Compound, System, Functional, Remark, Result
single Cr atom on freestanding pristine monolayer InSe, "adsorbed state, relaxed", r²SCAN+rVV10, this method missed its lab check, vertical distance from the sheet midplane 3.06 Å
one Zr atom on free-standing pristine hexagonal bilayer SiO2, at the transition state for passing through, r²SCAN+rVV10, -, vertical distance from the sheet midplane 1.27 Å; Zr Bader charge 0.54 e; m_Hirshfeld(Zr) 2.67 Bohr magnetons; total spin moment M_tot 4 Bohr magnetons; minimum Zr–O separation 2.56 Å; minimum Zr–Si separation 3.00 Å
Pt single atom on defective free-standing graphene with one C vacancy, "adsorbed state, relaxed", r²SCAN+rVV10, this method missed its lab check, vertical distance from the sheet midplane 1.30 Å
single Y adatom on free-standing pristine graphene, "adsorbed state, relaxed", r²SCAN+rVV10, this method missed its lab check, vertical distance from the sheet midplane 2.12 Å
one Mo atom on free-standing monolayer 1H-MoTe2 with one Mo vacancy, in its most strongly bound position, r²SCAN+rVV10, -, vertical distance from the sheet midplane 0.00 Å; Mo Bader charge 0.69 e; m_Hirshfeld(Mo) 0.00 Bohr magnetons; total spin moment M_tot 0 Bohr magnetons; minimum Mo–Te separation 2.72 Å
"one cobalt atom on an unsupported, defect-free monolayer of 1H-MoTe2", activated state for permeation through the membrane, r²SCAN+rVV10, -, vertical distance from the sheet midplane 1.51 Å; Co Bader charge 0.03 e; m_Hirshfeld(Co) 0.95 Bohr magnetons; total spin moment M_tot 1 Bohr magnetons; minimum Co–Mo separation 2.15 Å; minimum Co–Te separation 2.35 Å
one Nb atom on free-standing graphene with a Stone-Wales defect, at the transition state for passing through, r²SCAN+rVV10, -, "vertical distance from the sheet midplane 0.47 Å; Nb Bader charge 1.81 e; minimum Nb–C separation 1.98 Å; deformation energy, E_def, of the 2D sheet 10.38 eV"
one Rh atom on free-standing monolayer h-BN with a single B vacancy whose 3 rim atoms are replaced by O, at the transition state for passing through, r²SCAN+rVV10, -, vertical distance from the sheet midplane 2.07 Å; Rh Bader charge 0.14 e; m_Hirshfeld(Rh) 0.93 Bohr magnetons; total spin moment M_tot 1 Bohr magnetons; minimum Rh–B separation 1.94 Å; minimum Rh–O separation 1.95 Å
one In adatom on Stone-Wales-defective free-standing graphene, activated state for permeation through the membrane, r²SCAN+rVV10, the atom heals the defect, "vertical distance from the sheet midplane 0.07 Å; In Bader charge 1.40 e; m_Hirshfeld(In) 0.02 Bohr magnetons; total spin moment M_tot 1 Bohr magnetons; minimum In–C separation 1.98 Å; deformation energy, E_def, of the 2D sheet 8.88 eV"
one Ag adatom on Stone-Wales-defective free-standing graphene, activated state for permeation through the membrane, r²SCAN+rVV10, the atom heals the defect, "vertical distance from the sheet midplane 0.20 Å; Ag Bader charge 0.62 e; m_Hirshfeld(Ag) 0.01 Bohr magnetons; total spin moment M_tot 1 Bohr magnetons; minimum Ag–C separation 1.93 Å; deformation energy, E_def, of the 2D sheet 8.06 eV"
one V atom on free-standing monolayer 1H-MoS2 with one Mo vacancy, where it lands, r²SCAN+rVV10, this method missed its lab check, vertical distance from the sheet midplane 2.11 Å
single Na atom on free-standing ML 1H-MoTe2 with one empty Te column, "adsorbed state, relaxed", r²SCAN+rVV10, this method missed its lab check, vertical distance from the sheet midplane 2.87 Å
single Nb atom on free-standing ML 1H-WSe2 with one empty Se column, activated state for permeation through the membrane, r²SCAN+rVV10, -, vertical distance from the sheet midplane 0.00 Å; Nb Bader charge 0.77 e; m_Hirshfeld(Nb) 0.62 Bohr magnetons; total spin moment M_tot 1 Bohr magnetons; minimum Nb–W separation 2.40 Å; minimum Nb–Se separation 2.79 Å
"one Pt atom on a perfect, vacancy-free 1T-HfS2 ML sheet (freestanding)", "adsorbed state, relaxed", r²SCAN+rVV10, this method missed its lab check, vertical distance from the sheet midplane 1.93 Å
single Ne atom on freestanding 1L h-BN with one V_B defect, transition-state structure for through-plane transport, r²SCAN+rVV10, -, "distance d from the membrane midplane 0.07 Å; lateral distance d_lat to the centre of the defect 0.14 Å; Bader charge q on the Ne atom -0.02 e; distance from the guest Ne to the nearest N atom in the sheet 2.06 Å; distance from the guest Ne to the nearest B atom in the sheet 2.50 Å; pore expansion ⟨Δr∥⟩ (mean in-plane displacement of the nearest atoms, positive away from the guest) 0.13 Å"
"single Al atom on free-standing graphene with a V4 pore formed by removing a C atom together with its three nearest neighbours, 6 rim atoms each capped by one H", activated state for permeation through the membrane, r²SCAN+rVV10, -, "vertical distance from the sheet midplane 0.01 Å; Al Bader charge 1.59 e; m_Hirshfeld(Al) 0.46 Bohr magnetons; total spin moment M_tot 1 Bohr magnetons; minimum Al–C separation 1.97 Å; deformation energy, E_def, of the 2D sheet 2.76 eV"